DFT results

Formula  Symmetry  Method  Result
TaV2Al  P4/mmm  r2SCAN meta-GGA  stiffness coefficient c$_{11}$ 285 GPa; stiffness coefficient c$_{12}$ 39.3 GPa; stiffness coefficient c$_{13}$ 110 GPa; stiffness coefficient c$_{33}$ 222 GPa; stiffness coefficient c$_{44}$ 128 GPa; stiffness coefficient c$_{66}$ 68.6 GPa
Sn$_{2}$MnTi$_{6}$  P$\bar{6}$2m  r2SCAN meta-GGA  stiffness coefficient c$_{11}$ 181 GPa; stiffness coefficient c$_{12}$ 93.5 GPa; stiffness coefficient c$_{13}$ 71.2 GPa; stiffness coefficient c$_{33}$ 177 GPa; stiffness coefficient c$_{44}$ 75.9 GPa
NiCoZrHf  Amm2  r2SCAN meta-GGA  stiffness coefficient c$_{11}$ 204 GPa; stiffness coefficient c$_{12}$ 110 GPa; stiffness coefficient c$_{13}$ 137 GPa; stiffness coefficient c$_{22}$ 196 GPa; stiffness coefficient c$_{23}$ 114 GPa; stiffness coefficient c$_{33}$ 217 GPa
AgAsSeS  Pm  r2SCAN meta-GGA  stiffness coefficient c$_{11}$ 48.2 GPa; stiffness coefficient c$_{12}$ 33.1 GPa; stiffness coefficient c$_{13}$ 32.6 GPa; stiffness coefficient c$_{22}$ 82.6 GPa; stiffness coefficient c$_{23}$ 34.6 GPa; stiffness coefficient c$_{33}$ 61.5 GPa
CoFe$_{5}$  P4/mmm  r2SCAN meta-GGA  stiffness coefficient c$_{11}$ 254 GPa; stiffness coefficient c$_{12}$ 163 GPa; stiffness coefficient c$_{13}$ 149 GPa; stiffness coefficient c$_{33}$ 240 GPa; stiffness coefficient c$_{44}$ 118 GPa; stiffness coefficient c$_{66}$ 120 GPa
SnTiIr$_{2}$  I4/mmm  r2SCAN meta-GGA  stiffness coefficient c$_{11}$ 332 GPa; stiffness coefficient c$_{12}$ 203 GPa; stiffness coefficient c$_{13}$ 164 GPa; stiffness coefficient c$_{33}$ 409 GPa; stiffness coefficient c$_{44}$ 88.4 GPa; stiffness coefficient c$_{66}$ 176 GPa
Pt$_{4}$Mn  C2/m  r2SCAN meta-GGA  stiffness coefficient c$_{46}$ 3.9 GPa
Cu$_{4}$Y$_{3}$Si$_{4}$  Immm  r2SCAN meta-GGA  stiffness coefficient c$_{11}$ 224 GPa; stiffness coefficient c$_{12}$ 73.3 GPa; stiffness coefficient c$_{13}$ 55.2 GPa; stiffness coefficient c$_{22}$ 207 GPa; stiffness coefficient c$_{23}$ 51.6 GPa; stiffness coefficient c$_{33}$ 233 GPa
C$_{3}$H$_{8}$N$_{4}$O$_{2}$  P2$_{1}$/c  r2SCAN+rVV10  stiffness coefficient c$_{11}$ 16.7 GPa; stiffness coefficient c$_{12}$ 6.7 GPa; stiffness coefficient c$_{13}$ 11.9 GPa; stiffness coefficient c$_{22}$ 32.6 GPa; stiffness coefficient c$_{23}$ 14.7 GPa; stiffness coefficient c$_{33}$ 23.4 GPa
LaKP$_{2}$S$_{6}$  P2$_{1}$/c  r2SCAN meta-GGA  stiffness coefficient c$_{44}$ 20.8 GPa; stiffness coefficient c$_{55}$ 11.2 GPa; stiffness coefficient c$_{66}$ 11.2 GPa; stiffness coefficient c$_{15}$ -1.1 GPa; stiffness coefficient c$_{25}$ -3.9 GPa; stiffness coefficient c$_{35}$ -4.9 GPa
In$_{4}$Ag$_{2}$Ba$_{3}$  C2/m  r2SCAN meta-GGA  stiffness coefficient c$_{44}$ 22.8 GPa; stiffness coefficient c$_{55}$ 13.7 GPa; stiffness coefficient c$_{66}$ 18.0 GPa; stiffness coefficient c$_{15}$ -5.8 GPa; stiffness coefficient c$_{25}$ -4.3 GPa; stiffness coefficient c$_{35}$ -9.1 GPa
FeBa$_{12}$Si$_{3}$S$_{20}$  Pm  r2SCAN+rVV10  stiffness coefficient c$_{11}$ 73.0 GPa; stiffness coefficient c$_{12}$ 34.2 GPa; stiffness coefficient c$_{13}$ 25.8 GPa; stiffness coefficient c$_{22}$ 96.7 GPa; stiffness coefficient c$_{23}$ 28.3 GPa; stiffness coefficient c$_{33}$ 73.4 GPa
RuNiBaAs$_{2}$  I$\bar{4}$m2  r2SCAN meta-GGA  stiffness coefficient c$_{11}$ 128 GPa; stiffness coefficient c$_{12}$ 24.4 GPa; stiffness coefficient c$_{13}$ 62.4 GPa; stiffness coefficient c$_{33}$ 105 GPa; stiffness coefficient c$_{44}$ 37.4 GPa; stiffness coefficient c$_{66}$ 30.9 GPa
C$_{6}$H$_{14}$N$_{8}$O$_{2}$  C2/c  r2SCAN+rVV10  stiffness coefficient c$_{44}$ 20.3 GPa; stiffness coefficient c$_{55}$ 3.7 GPa; stiffness coefficient c$_{66}$ 1.3 GPa; stiffness coefficient c$_{15}$ 1.6 GPa; stiffness coefficient c$_{25}$ -4.6 GPa; stiffness coefficient c$_{35}$ -6.0 GPa
Mn$_{4}$MgS$_{8}$  R$\bar{3}$m  r2SCAN meta-GGA  stiffness coefficient c$_{11}$ 113 GPa; stiffness coefficient c$_{12}$ 33.3 GPa; stiffness coefficient c$_{13}$ 22.5 GPa; stiffness coefficient c$_{33}$ 64.8 GPa; stiffness coefficient c$_{44}$ 23.7 GPa; stiffness coefficient c$_{14}$ -3.2 GPa
Pt$_{2}$Pd$_{5}$Mn$_{2}$  P$\bar{1}$  r2SCAN meta-GGA  stiffness coefficient c$_{44}$ 70.2 GPa; stiffness coefficient c$_{55}$ 68.9 GPa; stiffness coefficient c$_{66}$ 55.5 GPa; stiffness coefficient c$_{14}$ -6.9 GPa; stiffness coefficient c$_{15}$ 9.9 GPa; stiffness coefficient c$_{16}$ 23.2 GPa